Simulation summary

formula & symmetry & method & computed energy gap [eV] \\
\hline
SiTaTiZn & Fmmm, #69 & AM05 & 0.0 \\